First-principles data

CeScS3 (space group Cmcm) by r2SCAN → mean Bader charge (Ce) 1.90 e, mean Bader charge (Sc) 1.87 e, mean Bader charge (S) -1.26 e
WCo7 (space group P-6m2) by r2SCAN → mean Bader basin volume (W) 13.4 Å³, mean Bader basin volume (Co) 10.7 Å³
Ca2ScRh4Sb3 (space group P-4m2) by r2SCAN → field gradient Vzz (Ca) 0.98 ×10²¹ V/m², field gradient's asymmetry (Ca) 0.37, quadrupole coupling size (Ca) 0.965 MHz, highest NQR line (Ca) 0.204 MHz, field gradient Vzz (Sc) 2.32 ×10²¹ V/m², field gradient's asymmetry (Sc) 0.00
K3O(NO2) (space group I4cm) by r²SCAN + SOC → valence spin splitting 0.00 meV, conduction spin splitting 0.00 meV